2H-Ag (0001) surface, 4.7 Å film by DFT-LDA (remark: doubtful: it includes the strain energy of another functional's geometry) => surface energy 1.1 J/m2 [lab value: Ag (Fm-3m): mean surface energy 1.13 J/m² (solid-vapor)]
K5AuSb2 [R-3m], (10-10) surface, 6.9 Å film by PET-OMat-S (machine-learned potential) => surface energy 0.3 J/m2
NbWSi4 (100) surface [C2/m, No. 12], 16.1 Å film by rev-vdW-DF2 (remark: doubtful: it includes the strain energy of another functional's geometry) => surface energy 2.3 J/m2
K2Be2AsP (11-20) surface [P-6m2, No. 187], 5.7 Å film by GGA-PBEsol => surface energy 0.7 J/m2
Y2O3 (010) surface [Pccn, No. 56], 12.1 Å film by GGA-PBE (remark: doubtful: it includes the strain energy of another functional's geometry) => surface energy 0.4 J/m2 [lab value: Y2O3 (cubic, Ia-3): mean surface energy 1.66 J/m² (surface enthalpy)]
double perovskite MgLa2TiO6 (010) surface, 8.4 Å film by revPBE (remark: doubtful: it includes the strain energy of another functional's geometry) => surface energy 0.9 J/m2
ZrTiO4 [C2/m], (001) surface, 13.0 Å film by GGA-PBEsol => surface energy 0.6 J/m2
orthorhombic Cu2GeSe3 (100) surface, 4.0 Å film by GGA-PBEsol => surface energy 0.4 J/m2
BiRuO3 (11-20) surface [R3c, No. 161], 8.7 Å film by r²SCAN (remark: doubtful: it includes the strain energy of another functional's geometry) => surface energy 1.1 J/m2
α-Cr (111) surface, 5.7 Å film by r2SCAN+rVV10 (remark: doubtful) => surface energy 4.2 J/m2 [lab value: Cr (bcc, Im-3m): mean surface energy 2.2 J/m²]
TiTaSiGe [Pmn21], (100) surface, 3.5 Å film by PET-MAD-S 1.6 (machine-learned potential) => surface energy 1.8 J/m2
In2AsSb (11-20) surface [P3m1, No. 156], 6.7 Å film by PET-OMat-S+D3(BJ) (machine-learned potential) => surface energy 0.5 J/m2
Rh2SiGe [Pmc21], (010) surface, 6.4 Å film by PET-OMAD-S (machine-learned potential) => surface energy 2.4 J/m2
Nb2C (10-10) surface [P-3m1, No. 164], 10.9 Å film by PET-OMAD-S (machine-learned potential) => surface energy 2.9 J/m2
W4Mo3 [I4/mmm], (110) surface, 11.1 Å film by PET-OMAD-S (machine-learned potential) => surface energy 3.3 J/m2
Ga2SbBi [R3m], (11-20) surface, 9.0 Å film by PET-OMAD-S (machine-learned potential) => surface energy 0.4 J/m2
GeTiO4 (100) surface [P-421m, No. 113], 9.1 Å film by DFT-LDA (remark: doubtful: it includes the strain energy of another functional's geometry) => surface energy 1.2 J/m2
TaVO5 [P21/m], (010) surface, 7.5 Å film by PET-OMAD-S (machine-learned potential) => surface energy 0.6 J/m2
La2Pd2Cd (101) surface [P4/mbm, No. 127], 5.3 Å film by r2SCAN+rVV10 (remark: doubtful: it includes the strain energy of another functional's geometry) => surface energy 1.3 J/m2
CaZrBi2 (11-20) surface [R-3m, No. 166], 6.5 Å film by PET-OMAD-S (machine-learned potential) => surface energy 0.8 J/m2
orthorhombic tridymite (SiO2) [C2221, No. 20], (110) face, 8.8 Å film by GGA-PBE => surface energy 1.5 J/m2 [lab value: SiO2 (phase not stated): mean surface energy 0.287 J/m² (surface free energy in vacuo)]
monoclinic CoGe [C2/m], (100) surface, 17.4 Å film by GGA-PBE => surface energy 1.7 J/m2
VMn (110) surface [Pm-3m, No. 221], 8.0 Å film by DFT-LDA (remark: doubtful) => surface energy 3.6 J/m2
HfZrTiN3 (010) surface [Imm2, No. 44], 4.4 Å film by PET-MAD-S 1.6 (machine-learned potential) => surface energy 1.5 J/m2